{"formula": "HgS4Te2Zn5", "sg": "R3", "case": "neutral S vacancy (site 2 of 2), 24-atom cell", "xc": "PBEsol", "average outward relaxation of the first-neighbor shell around the defect [angstrom]": -0.277, "largest host-atom relaxation distance [angstrom]": 1.429}
{"formula": "HfS4Se4Sn3", "sg": "P3m1", "case": "neutral Sn vacancy (site 1 of 3), 36-atom cell", "xc": "r2SCAN+D3(BJ)", "average outward relaxation of the first-neighbor shell around the defect [angstrom]": -0.192, "largest host-atom relaxation distance [angstrom]": 2.754}
{"formula": "LiMn2Se6Zr", "sg": "P-3m1", "case": "neutral antisite Zr on the Se sublattice (next to 3 Li and 3 Mn), 30-atom cell", "xc": "r2SCAN+rVV10", "average outward relaxation of the first-neighbor shell around the defect [angstrom]": 0.330, "largest host-atom relaxation distance [angstrom]": 0.378}
{"formula": "Ge2Ir2TaV", "sg": "Pm", "case": "neutral antisite Ir on the Ta sublattice (site 2 of 4), 48-atom cell", "xc": "HSE06", "average outward relaxation of the first-neighbor shell around the defect [angstrom]": 0.001, "largest host-atom relaxation distance [angstrom]": 0.059}